DFT results

With r2SCAN meta-GGA, we obtain for a neutral rhodium monovacancy (site 2 of 2) in tetragonal MgRh2Ni [I-4m2] (32-atom cell) a mean outward relaxation of the nearest neighbours around the defect of -0.031 angstrom and a largest displacement of a host atom of 0.238 angstrom.

Calculations on lead substituting for silver in tetragonal MgAg2SnS4 [P-42m] (1 in 8) with r2SCAN meta-GGA yield a substitution energy of 0.6 eV.

With DFT (PBEsol), we obtain for fluorine substituting for oxygen (site 1 of 2) in rhombohedral NaLa2TaO6 [R3] (1 in 24) a calculated largest gap near EF of 3.755 eV and a calculated E_LUMO − E_HOMO of 0.319 eV.

With PET-OMat-S (machine-learned potential), we obtain for iron substituting for platinum (next to 3 S and 3 Se) in a sheet of VPt3S4Se4 (1 in 9) a substitution energy of 0.3 eV.

Calculations on a freestanding sheet of Hf3TiS4Se4 with sX-LDA (remark: doubtful) yield an ionisation energy of 6.4 eV.

Calculations on trigonal Ga3PSb2 [P3m1] with DFT (PBEsol) yield a lattice parameter a of 4.170 angstrom and a lattice constant c of 10.23 angstrom.

With r2SCAN+SOC, we obtain for a neutral interstitial carbon atom in cubic Nb3Ru [Pm-3n] (32-atom cell, Ru-rich) (remark: doubtful: it includes the strain energy of another functional's geometry) a formation energy of 1.0 eV.

Calculations on a neutral molybdenum monovacancy (site 3 of 5) in orthorhombic WMo5Ir4Pt2 [Pmm2] (48-atom cell) with r2SCAN meta-GGA yield a mean outward relaxation of the nearest neighbours around the defect of -0.018 angstrom and a largest displacement of a host atom of 0.077 angstrom.

Calculations on orthorhombic Sr2PdO4 [Pbam] with OFR2 (remark: doubtful: it includes the strain energy of another functional's geometry) yield a ΔHf of -1.9 eV atom⁻¹.

With DFT (PBEsol), we obtain for chromium substituting for manganese in tetragonal MnBi2S4 [I41/amd] (1 in 4) a calculated largest gap near EF of 0.415 eV and a calculated E_LUMO − E_HOMO of 0.000 eV.

With EAM (force field), we obtain for tetragonal Ti2Ag5 [I4/mmm] a bulk elastic modulus of 98 GPa.

Calculations on tetragonal Zr2Pt2AlBi [I-42d] with vdW-DF3-opt2 yield a calculated band gap of 0.9 eV.